Calculated properties

Crystal & Space group & System & Method & Remark & Distance between Ca and its nearest neighbor O in the +2 charge state [Å] & Distance of the Ca atom from the lattice site, charge +2 [Å] & Distance between Ca and its nearest neighbor O in the -2 charge state [Å] & Distance of the Ca atom from the lattice site, charge -2 [Å] \\
\hline
PZT 50/50 (Pb$_2$ZrTiO$_6$) & R3m & calcium at the titanium position & DD-RSH-CAM & this charge state isn't settled & 2.17 & 0.08 & 2.17 & 0.01 \\